pristine monoclinic HfO$_2$(001), surface Hf atom (bonded to 4 O, and to N of the adsorbate; 0.8 Å below the adsorbate-free surface's top heavy atom) beside intact adsorbed pyridine, coverage = 0.95/nm2 by HSE06 ΔSCF on r2SCAN+rVV10 geometries (remark: its lab check passed, but had no case like this; the surface is metastable, as it has a lower form; its calibration, in a metal, may not carry over; a bond of the surface opens; less sure for a transition metal in a compound) => core-level Hf 4f7/2 binding energy (from the vacuum level of the adsorbate-free surface, calibrated to one measured line) 22.18 eV